* AlBSF₄ in P2₁: r2SCAN+rVV10 calculated min. direct gap 3.92 eV
* Be₂PdBr₄Cl₂ in C2/m: optB86b-vdW calculated min. direct gap 1.37 eV
* SnAs₂Te₄ in R3̄m: r2SCAN+rVV10 calculated min. direct gap 0.33 eV
* AgMg2Ga2NOF12 in Cm: DFT-HSE06 calculated min. direct gap 3.16 eV, calculated band gap with SOC 3.02 eV
* MgB3N3Se in P-3: DFT-HSE06 calculated min. direct gap 3.70 eV
* MgB₁₂H₉ in P3̄m1: r2SCANh calculated min. direct gap 5.34 eV, calculated density 1.17 g/cm^3, energy above the lowest-energy combination of other phases -32 meV atom⁻¹
* CsMn₄AsS₃ in Cmcm: DFT-HSE06 calculated min. direct gap 2.67 eV, calculated density 3.22 g/cm^3, energy above the lowest-energy combination of other phases 5 meV atom⁻¹
* Bi₂CoO₄ in Fddd: DFT-HSE06 calculated min. direct gap 1.88 eV
* CuCo₂O₃ in P6₃mc: r2SCAN+U calculated min. direct gap 1.68 eV
* Mg2SeBr2 in R-3m: DFT-HSE06 calculated min. direct gap 4.25 eV
* BaNi2TiO6 in Ama2: r2SCAN+U calculated min. direct gap 1.62 eV
* LaMg₂AsS₅ in P6₃/mmc: r2SCAN+rVV10 calculated min. direct gap 0.79 eV
* zinc silicate in I4̄2d: DFT-HSE06 calculated min. direct gap 4.76 eV, calculated density 4.63 g/cm^3, energy above the lowest-energy combination of other phases 26 meV atom⁻¹; vs experimental value: Zn2SiO4 (willemite, R-3): band gap 5.4 eV, density 4 g/cm³ (specific gravity)
* Hg₃As₄O₁₂Br₂ in P1̄: DFT-HSE06 calculated min. direct gap 2.69 eV
* AgCuFeCrO₄ in P2/m: r2SCAN+U calculated min. direct gap 1.14 eV
* Cd₂Zn₅FeSnS₉ in Cm: DFT-HSE06 calculated min. direct gap 2.19 eV